Computed values

crystal	case	method	remark	defect transition level (0/-1) above E_V of ZnO [eV]
interstitial H near the interface of amorphous Al2O3 on ZnO(11-20)	2.3 Å into the ZnO from interface 1, bonded to 1 O at charge +1, bonded to 2 Zn at charge -1	r2SCAN	one site in one model; a metastable level in HSE06; the same calculation in HSE06 missed its lab check	0.70